Simulation summary

| compound | theory | Si-C distance in the transition state (breaking bond) [Å] | magnitude of the transition state's imaginary frequency (rigid slab) [cm-1] | net Bader charge on the adsorbate in the transition state [e] | zero-point correction to the forward barrier [eV] |
|---|---|---|---|---|---|
| step Si(CH$_3$)(CHCH$_2$)* → SiCHCH$_2$* + CH$_3$* on the θ phase of CuAl$_2$, (101) facet, Al/Cu-terminated | rev-vdW-DF2 | 2.40 | 307 | -2.37 | -0.05 |